| compound | space group | case | functional | remark | result |
|---|---|---|---|---|---|
| clean C54-TiSi2(001) | - | O atom (bonded to Si and Ti of the surface) of reacted SOCl2 (split into S (on Si and Ti), O (on Si and Ti) and 2 × Cl (on Ti)), surface coverage 0.64 nm⁻² | r²SCAN+rVV10 | the thin slab distorts; the surface is metastable, as it has a lower form; other products may be lower | d(O–Si_surf) 1.66 Å; d(O–Ti_surf) 1.88 Å; vertical position with respect to the top non-H surface atom prior to adsorption 1.2 Å |
| N-decorated V_O near the interface between SiO2 and the polar Al0.25Ga0.75N surfaces | - | a-SiO2, 1.0 Å from interface 1 on metal-polar Al0.25Ga0.75N(0001) | HSE06 | one site in one model; this method missed its lab check | 14N isotropic hyperfine interaction at the main spin-bearing atom, charge state +2 40.3 MHz |
| ZrO2 in the tetragonal P42/nmc structure with La replacing 12.5% of the cations, charge-balanced by vacancies on 3.12% of the O sites | - | Zr28La4O62 SQS supercell, one configuration, matched to the polar phase's (001) plane at 0% biaxial strain, own lowest-energy orientation | r2SCAN | not checked against measurements; the tetragonal cell has distorted in this method | calculated band-gap energy (counting any defect levels) 4.2 eV |
| H2PO4⁻-assisted reaction SiF3-OSiH3 + H2O (aq, Si-O cleavage, SiO2 cluster model) | - | plus 3 explicit H2O, etchant conc. 1 M, proceeding associatively | PBE0-D3(BJ)/SMD//B3LYP-D4 | this method missed its lab check | Gibbs energy ΔG of the post-reactive complex relative to the reactants at infinite separation (25 °C) -5.2 kJ/mol |
| the intermediate in the aqueous cleavage of the Si-H bond of Si(GeH3)3-H (a cluster model of SiGe) by NH2O⁻ | - | 3 further explicit waters, etchant at 1 mol/L, associative path; at this point: adduct | ωB97M-V/SMD//B3LYP-D4 | - | Wiberg bond order between the central Si and the leaving H 0.88; q_IAO(central Si) 0.46 e; intrinsic atomic orbital (IAO) charge of the departing hydrogen -0.16 e; Wiberg bond index of the newly formed Si–O bond 0.39 |
| coherent, periodic (001) multilayer of perovskite-phase SrTiO3 and CaTiO3 | - | 3 and 1 cation planes in turn, stress-free, space group Pmc21 | r²SCAN+rVV10 | not checked against measurements | effective coordination number (ECoN) of Ca 8.6; maximum displacement d_max of Ca from its ideal site 0.26 Å; mean titanium–ligand distance 1.947 Å; minimum Ti bond distance d_min 1.869 Å; effective coordination number (ECoN) of Ti 5.8; maximum displacement d_max of Ti from its ideal site 0.14 Å |
| alpha-quartz GeO2 | P3121 | Al on Ge's site next to a vacancy of O, charge 0, spin 1/2, about C1 symmetry, nucleus: Ge with 3 O at 1.76 to 1.78 Å, with the most spin | HSE06 | - | e²qQ/h of ⁷³Ge -9.47 MHz; asymmetry of the EFG tensor 0.71; atomic spin population (Voronoi partitioning) 0.619 electrons; s-orbital spin population in the atom's PAW sphere 0.185 electrons; PAW-sphere p spin population of the atom 0.190 electrons; d-projected spin magnetization within the atom's PAW sphere 0.008 electrons |
| gaseous SnH3(hmds) | - | name: (bis(trimethylsilyl)amido)trihydridotin | ωB97M-V without VV10//ωB97X-D3(BJ) | not checked against measurements | mean static electronic polarizability volume α′ 24.9 Å³ |
| silicon | - | pair made of a substitutional N dopant and a substitutional Se dopant, charge 0, spin 1/2, about C3v symmetry, nucleus: N with 3 Si at 1.83 Å, part of the defect, 4.56 Å from the atom with the most spin | HSE06 | the cell is far too small for this state; sensitive to the k-mesh | PAW-sphere p spin population of the atom 0.004 electrons |
| amorphous gallium zinc oxide with an atomic Ga:Zn ratio of 1:2 | - | O atom (bonded to 1 Ga and 2 Zn; 2.43 Å from the defect) at an O vacancy (charge +2; the missing O was bonded to 1 Ga and 2 Zn; nearest metals Zn at 2.1 Å, Zn at 2.1 Å, Ga at 2.5 Å, Zn at 2.9 Å and Zn at 3.3 Å) | r2SCAN | such values missed their lab check; a learned potential made the glass; includes a lasting rearrangement of the glass | ¹⁷O QCC (C_Q) 4.75 MHz; asymmetry η_Q of the quadrupole coupling tensor 0.12 |
| monoclinic zirconia | - | pair made of a F dopant on an O site and a Sc dopant on a Zr site, charge +1, spin 1/2, on the O site with 3 Zr at a mean 2.09 Å, about C1 symmetry, nucleus: O with 3 Zr at 2.06 to 2.15 Å, 2.72 Å from the atom with the most spin | r²SCAN on HSE06 geometries | in a test radical the isotropic part was over 25% off the all-electron value | ¹⁷O isotropic hyperfine coupling constant -8.75 MHz; ¹⁷O dipolar hyperfine coupling T (A∥ = a_iso + 2T) -10.5 MHz |
| otherwise adsorbate-free GaSb(110) surface | - | reaction PHC(CH3)3* → PH* + H* + CH2C(CH3)2(g) (β-hydride elimination; the group's β H atom goes to a surface Sb atom that is three or more bonds from its site) at two bonded surface atoms (Ga-PHC(CH3)3 and Sb-H), 1.58 nm² simulation cell | transition-state theory on HSE06-D3(BJ)//r²SCAN+rVV10 | not checked against measurements; a lower path may exist; the products lie above the transition state | log10 k_IS→TS (k in s⁻¹, IS = start of the path) at 400 °C -6.4; log10 k_IS→TS (k in s⁻¹, IS = start of the path) at 550 °C -2.6; log10 k_IS→TS (k in s⁻¹, IS = start of the path) at 700 °C 0.1 |
| zinc oxide | - | pair made of a Cu dopant on a Zn site and a S dopant on an O site, charge +2, spin 1/2, about C1 symmetry, nucleus: Zn with 4 O at 1.91 to 2.03 Å and 1 Cu at 2.59 Å, 2.59 Å from the atom with the most spin | HSE06 | - | atomic spin population (Voronoi partitioning) 0.004 electrons; s-orbital spin population in the atom's PAW sphere -0.002 electrons; PAW-sphere p spin population of the atom -0.002 electrons; d-projected spin magnetization within the atom's PAW sphere 0.007 electrons |
| zero-bias MIM junction of FE Hf0.5Zr0.5O2(001) (Pca2_1) with Mo(110) on both sides | - | 8 ML (cation planes), ordered, bcc Mo strained in-plane to the film, sharp interfaces, single domain, cubic-fluorite reference for P, top-interface terminal cations all swapped for Nb with 1/2 extra O each, P away from the top interface | r²SCAN+rVV10 | not checked against measurements | shift in the top-electrode electron injection barrier, referenced to the stoichiometric interface 0.52 eV |
| aluminum arsenide | - | pair made of a Be dopant on an Al site and a Si dopant on an Al site, charge 0, atom: Be with 4 As at 2.29 to 2.35 Å, part of the defect | r²SCAN ΔSCF | such values missed their lab check, which had only other elements; one k-point can split like atoms by about 0.3 eV; functionals differ on Be's initial-state shifts | Be 1s BE shift due to initial-state effects, relative to the Be-on-Al defect at q = -1 0.36 eV |
| the first intermediate in the aqueous cleavage of the Ge-Si bond of Ge(SiH3)(OH)2-SiH3 (a cluster model of SiGe) by HF | - | 6 further explicit waters, etchant at 1 mol/L, associative path; at this point: adduct | ωB97M-V/SMD//B3LYP-D4 | - | Wiberg bond order between the central Ge and the leaving Si 0.95; q_IAO(central Ge) 0.85 e; intrinsic atomic orbital (IAO) charge of the departing silicon 0.43 e; Wiberg bond index of the newly formed Ge–F bond 0.17 |